First-principles data

Task: estimate the ωB97M-V/SMD//B3LYP-D4 result for the TS2 structure on the Al–P cleavage pathway of AlCl2(H2O)-PH2 (a molecular model of AlP) reacting with HF in water (3 further explicit waters, etchant at 1 mol/L, a path on which the metal first binds the new group; at this point: Al-F forms and H transfer).
Answer: Al-P Wiberg bond order (bond to the leaving group) 0.51, intrinsic atomic orbital charge on the central Al 1.08 e, intrinsic atomic orbital charge on the leaving P 0.24 e and Al-F Wiberg bond order (forming bond) 0.12